{"formula": "Li2AuSn", "sg": "F-43m", "xc": "DFT (PBEsol)", "B0 [GPa]": 66}
{"formula": "Nb2WCN2", "sg": "P3m1", "xc": "PET-MAD-S 1.6 (machine-learned potential)", "B0 [GPa]": 279}
{"formula": "rock salt TiC", "sg": "Fm-3m", "xc": "PET-OMAD-S (machine-learned potential)", "B0 [GPa]": 277, "experimental value": "bulk modulus = 254 GPa"}
{"formula": "SnGeO4", "sg": "I41md", "xc": "DFT (PBEsol)", "B0 [GPa]": 200}
{"formula": "CuAg3Br4", "sg": "Pm-3m", "xc": "DFT (PBEsol)", "B0 [GPa]": 55}
{"formula": "B2 ScRh", "sg": "Pm-3m", "xc": "DFT (PBEsol)", "B0 [GPa]": 154}
{"formula": "Li2AlZn", "sg": "F-43m", "case": "1/1 SL", "xc": "r2SCAN meta-GGA", "B0 [GPa]": 49}
{"formula": "W3Nb2", "sg": "R-3m", "xc": "SevenNet-l3i5 (machine-learned potential)", "B0 [GPa]": 247}